First-principles data

crystal; space group; method; formation energy [eV per atom]
monoclinic Fe₂₂Ni₇O₄₀; C2, monoclinic; r2SCAN+U; -1.6
rhombohedral HfPdF₆; R3̄, rhombohedral; r²SCAN; -3.0
monoclinic NbHfSi₂; P2₁/c, monoclinic; r²SCAN; -0.7
fergusonite NbLuO₄; C2/c, monoclinic; r²SCAN; -3.4
LiInSe2; R-3m; HSE06; -0.9
triclinic Ge₂WO₅; P1, triclinic; r²SCAN; -1.8
tetragonal AuCuAgRb₄F₁₁; P4₂/mmc, tetragonal; r2SCAN+U; -2.2
trigonal VCu₃O₃; P3̄, trigonal; r2SCAN+U; -1.2